hybrid DFT (HSE06) predicts that B on Si's site next to B on Si's site in 3C-SiC in F-43m (in its lowest form at each charge) (remark: not checked against measurements) has a P<sub>min</sub> (q = -1, E<sub>F</sub> at VBM), lowest principal value of the elastic dipole tensor P<sub>ij</sub> (P > 0 for expansion) of -18.1 eV, a second-largest principal value of the elastic dipole tensor P<sub>ij</sub> at q = -1 with the Fermi level at the valence band edge (positive sign for expansion) of -17.4 eV and a most positive principal value of the elastic dipole tensor for charge state -1, Fermi level pinned at the VBM (positive for an expansive defect) of -8.9 eV. RPBE//rev-vdW-DF2 predicts that the reaction NH3* + O* → NH2* + OH* on Ru(10-11) (remark: not checked against measurements) has a reaction energy relative to isolated adsorbed species, without coadsorbate interactions of 0.33 eV. hybrid DFT (HSE06) predicts that a silver substitutional on hafnium in hafnium(IV) oxide in Pca2<sub>1</sub> (remark: less sure for a partly filled d or f shell; the host's gap may be too narrow) has a (0/1-) charge transition level above the VBM of 1.14 eV, a (0/1-) charge transition level below the CBM of 4.93 eV, a (1-/2-) charge transition level above the VBM of 1.84 eV, a (1-/2-) charge transition level below the CBM of 4.23 eV, a (2-/3-) charge transition level above the VBM of 2.98 eV and a (2-/3-) charge transition level below the CBM of 3.10 eV. r2SCAN ΔSCF on HSE06 geometries gives a Hf atom (bonded to 7 O at 1.97 to 2.50 Å; 3.4 Å from the defect's centre; 1.0 Å into the amorphous HfO2 from the interface) at interstitial H (charge +1; 1.9 Å into the amorphous Al2O3 from the interface) in a stack of HfO<sub>2</sub> on Al<sub>2</sub>O<sub>3</sub> (both amorphous) (remark: atoms' shifts narrowly missed their lab check; one small model of the interface; the frozen core made Hf's shifts 21% too large in test molecules) a Hf 4f core-electron binding energy shift (ΔCEBE), zeroed at the interior average of the amorphous HfO<sub>2</sub> film without the defect of 0.63 eV. RPBE + Boltzmann transport predicts that Cu<sub>2</sub>GeLi in Fm-3m (remark: the same calculation in r2SCAN missed its lab check) has a λ<sub>mfp</sub> at 295 K, from ρλ/ρ<sub>e</sub>-ph of 11.7 nm and a λ<sub>e</sub> (current-weighted, T = 295 K) of 12.8 nm. rev-vdW-DF2//r2SCAN+rVV10 gives the reaction MoO2Cl2 → MoO2Cl* + Cl* at a full inhibitor layer of butylamine (bound by BuNH2 → C4H10N* + ½ H2; 5.9 per nm²) on bare Mo(110) (1.54 nm² cell) (remark: not checked against measurements; the inhibitors move aside, over an unknown barrier; the top may be a constrained point on the way into the layer) an apparent barrier (transition state vs. separated reactants) of 1.71 eV. PBE0-D3(BJ)//ωB97X-D3(BJ) gives the gas-phase dissociative ionization e⁻ + Mg(NEtMe)(OH) → Mg(NEtMe)⁺ (rearranged) + OH + 2 e⁻ (remark: not checked against measurements) a reaction threshold energy from thermochemistry at 0 K of 11.14 eV. optB88-vdW on rev-vdW-DF2 geometries predicts that an ordered monolayer of the amine C10H6F17N (R-NH2 → RNH2*, R = 1H,1H,2H,2H-perfluorodecyl) on bare (111) surface of Cu<sub>2</sub>O (remark: not checked against measurements; a non-stoichiometric surface may be more stable; a small difference, which magnifies errors; at one density or more, includes a rearrangement of the surface; at one density or more, the reference surface relaxed to a lower form) has a differential reaction energy per molecule from 1.61 to 2.15 molecules/nm² (negative = favorable) of -2.6 eV. DFT (r2SCAN) predicts that an O atom (bonded to 2 Ga and 1 Zn; 3.42 Å from the defect) at an O vacancy holding one H (charge +1; as H on metal; the missing O was bonded to 2 In, 1 Ga and 1 Zn; nearest metals Ga at 1.9 Å, Zn at 2.5 Å, In at 2.7 Å, In at 3.1 Å and In at 3.6 Å) in amorphous 3:2:1 indium-gallium-zinc oxide (remark: such values missed their lab check; a learned potential made the glass) has an oxygen-17 quadrupolar coupling C_Q of 3.14 MHz and an asymmetry parameter of the nuclear quadrupole interaction of 0.24. rev-vdW-DF2//r2SCAN+rVV10 predicts that the reaction O-H* + Hf(NMe2)4 → O-Hf(NMe2)3* + HNMe2 (Hf(NMe2)4 = tetrakis(dimethylamido)hafnium) at a full inhibitor layer of butyl(dimethylamino)dimethylsilane (bound by SiMe2(nBu)(NMe2) + H* → SiC6H15* + C2H7N; 2.1 per nm²), less one molecule per cell, on a-SiO<sub>2</sub> (4.1 OH/nm²) (1.45 nm² cell) (remark: not checked against measurements; from a constrained structure, not a true saddle; one patch of a glass that a learned potential made; the slab has a lower form) has an apparent barrier (transition state vs. separated reactants) of -0.88 eV and a transition-state energy relative to the adsorbed state of 0.13 eV. r2SCAN+rVV10 gives one HF molecule in amorphous Si4O5N2 (remark: not checked against measurements; a learned potential made the glass; for the intact gas, which may also react with the glass; in some cells the gas reacts beyond the saddle, or one of the path's saddles is unconfirmed, so the barrier may be too low, or the top is approximate, as no saddle converged) an overall permeation barrier along the optimal minimum-energy path (MEP) through the glass, referenced to the isolated gas species (5-cell median) of 0.45 eV, a permeation barrier including zero-point energy, from the gas phase to the top of the easiest path through the glass (median over 5 cells) of 0.54 eV, a migration barrier from the lowest-energy site to the highest saddle point on the most favorable path through the glass, median across 5 simulation cells of 1.04 eV and a median ZPE-corrected diffusion barrier over 5 cells, from the most stable site to the highest point of the easiest path through the amorphous network of 1.06 eV. HSE06 band edges on the r2SCAN+rVV10 line-up predicts that a shorted capacitor of tetragonal (P4mm) KNbO3 (001) between Ag(001) electrodes (17 cation planes thick, ending in KO, fcc Ag strained to fit the film, abrupt single-domain model) (remark: this method missed its lab check; sensitive to the k-mesh; carriers spilled into the film in r2SCAN+rVV10, so barriers and fields reflect a pinned band edge, not the interface) has an n-type Schottky barrier with polarisation pointing away from the interface of 2.30 eV, an electron Schottky barrier height with polarization pointing toward the interface of 1.41 eV, a Schottky barrier for holes Φ<sub>Bp</sub> (P away from the contact) of 0.61 eV and a hole injection barrier at the electrode to which the polarization points of 1.49 eV. LAK ΔSCF on r2SCAN geometries gives an O atom (neighbours Zn at 2.07 Å (which has 4 O), In at 2.12 Å (6 O), In at 2.15 Å (6 O), In at 2.17 Å (5 O)) in InGaZnO<sub>4</sub> (amorphous, quench rate = 270 K/ps) (defect-free, quenched sample 5) (remark: not checked against measurements; a learned potential made the glass) an oxygen 1s core-level binding energy minus its mean value in the film without defects of 0.01 eV. r2SCAN+rVV10 gives the reaction SiCl2(g) → SiCl2* (addition to dangling bonds; the Si atom bridges the two sites) at the two atoms of the upper terrace's last dimer (bare Si and bare Si) on clean Si(001)-(2×1) surface with rebonded SB step edges (4.73 nm² cell) (remark: not checked against measurements; the steps were kept buckled, though a level form with spins is lower in some methods) a reaction energy ΔE, separated reactants → product of -2.68 eV. optB88-vdW//rev-vdW-DF2 predicts that the reaction Rh(MeCp)(chd)* → Rh(cyclo[CH2CHCHCHCHCH])(MeCp)* + H* on Rh(211) (chd: 1,3-cyclohexadiene) (remark: the same calculation in rev-vdW-DF2 missed its lab check; DFT didn't follow the whole path) has an E<sub>TS</sub> − E<sub>IS</sub>, with the adsorbed reactant as initial state of 0.06 eV and a transition-state energy referenced to the vapor-phase reactant of -3.01 eV. DFT-PBEsol gives vacancy-compensated Dy-doped Hf<sub>0.5</sub>Zr<sub>0.5</sub>O<sub>2</sub> (monoclinic, P21/c) with 6.25% Dy on cation sites and 1.56% vacancies on O sites (stress-free, one quasi-random Hf15Zr15Dy2O63 cell) an orientationally averaged static dielectric constant, clamped cell of 19.0, a smallest principal value of ε<sub>r</sub>^S (static) of 16.1, an intermediate principal value of the clamped static dielectric tensor of 19.6 and an ε<sub>max</sub>^S (static, largest principal value) of 21.4. DFT (LDA) gives a periodic stack of TiO<sub>2</sub> and GeO<sub>2</sub> (110) layers sharing one rutile lattice (1 and 3 cation planes in turn, stress-free, space group Pmm2, the ideal rutile cell's axes a ≤ b, single domain at 0 K and fixed strain) (remark: the same calculation in r2SCAN+rVV10 missed its lab check; functionals disagree on whether it's polar; the cell is polar, so this may be a frozen ferroelectric's response; undoped rutile TiO2 comes out much too soft) a smallest principal component of the static permittivity tensor of 18.8, a second-largest principal static dielectric constant of 26.4 and a static dielectric constant ε<sub>s</sub> (largest principal component) of 151. r2SCAN+rVV10 gives the reaction Si-C + H2O → Si-OH + H-C of one molecule with one Si-C bond in amorphous Si<sub>40</sub>O<sub>40</sub>N<sub>18</sub>C<sub>10</sub>H<sub>14</sub> cell representing SiOCN with 11 at.% H (at one 1.86 Å bond picked as typical, with the attacked Si bonded to 2 O, 1 N and 1 C, and the leaving C to 2 H and 2 Si at angles of 109°, 110° and 112° to the bond, in the product) (remark: the glass is a bond-switching model) a q<sub>Bader</sub>(attacked Si) of 3.20 e, a partial charge (Bader) on the leaving C of -0.76 e, a net Bader charge on the reacting molecule's O of -1.48 e and a q<sub>Bader</sub>(transferred H) of 0.10 e. r2SCAN+rVV10 gives polar Pca2₁ ZrO<sub>2</sub> containing Gd on 6.25% of cation sites together with compensating O-site vacancies on 1.56% of O sites ((001) film at -3% biaxial strain, one quasi-random Zr30Gd2O63 cell) a volume per cation of 33.04 Å3, a mean polar displacement of the anions from their fluorite sites of 0.263 Å and a (σ<sub>xx</sub> + σ<sub>yy</sub>)/2 with z along the plane normal, tensile positive of -14.2 GPa. r2SCAN+rVV10 predicts that a free-standing (10-10) film of 6 cation layers cut from wurtzite (P63mc) ZnO (2×1 cell, with 1 × (O replaced by 2 Cl) on each face per 34 Å² cell) (remark: not checked against measurements) has an avg. bond length (cation layer no. 1 from the surface, top/bottom avg.) of 2.076 Å, an avg. bond length (cation layer no. 2 from the surface, top/bottom avg.) of 1.971 Å and an avg. bond length (cation layer no. 3 from the surface, top/bottom avg.) of 1.970 Å. RPBE//r2SCAN+rVV10 gives the removal of one surface atom as TiO2(g) on formerly bare TiN(100) after exchanging 1.4 N per nm² for O at 2 O per N (0.71 nm² cell) (remark: not checked against measurements; a rebuilt layer, which a real surface needn't reach; an upper bound) a lowest removal energy found among the sites, with any ligands supplied by the surface of 6.81 eV. r2SCAN+rVV10 gives the reaction O-H* + RuO4 → O-RuO3(OH)* on a-Ta<sub>2</sub>O<sub>5</sub> (4.7 OH/nm²) (1.27 nm² cell) (remark: one patch of a glass that a learned potential made; the slab has a lower form) a d<sub>TS</sub>(H–O) of the bond formed in the reaction of 1.19 Å, a d<sub>TS</sub>(Ru–O) of the bond formed in the reaction of 2.07 Å, a d<sub>TS</sub>(O–H) of the bond cleaved in the reaction of 1.25 Å, a lower bound on the imaginary frequency along the reaction coordinate at the transition state of 1400 1/cm and a zero-point energy of the transition state less that of the separated reactants of -0.04 eV. r2SCAN+rVV10 predicts that the antipolar Pbca phase of ZrO<sub>2</sub> with Y substituted on 6.25% of the cation sites and 1.56% of the O sites vacant for charge compensation (clamped to the polar phase's (111) plane at -1% biaxial strain, in its own lowest orientation, one quasi-random Zr30Y2O63 cell) has a volume per cation of 33.68 Å3 and a (σ<sub>xx</sub> + σ<sub>yy</sub>)/2 with z along the plane normal, tensile positive of -3.4 GPa. HSE06 on r2SCAN geometries gives an In atom (neighbours O at 2.05, 2.05, 2.10, 2.19 and 2.58 Å; nearest metal Ga at 3.18 Å; 4.23 Å from the defect) at an O vacancy (charge +1; the missing O was bonded to 3 In and 1 Ga; nearest metals In at 1.9 Å, In at 2.1 Å, Ga at 2.4 Å, In at 2.6 Å and In at 3.8 Å) in In-Ga-O in the amorphous phase (In:Ga at. ratio 1:1) (remark: a learned potential made the glass; this form is never the stable one in HSE06) a N<sub>s</sub>↑ − N<sub>s</sub>↓ in the atom's PAW sphere of 0.003 electrons, a p-projected spin density integrated over the atomic PAW sphere of 0.004 electrons and a d-orbital spin population in the atom's PAW sphere of 0.001 electrons.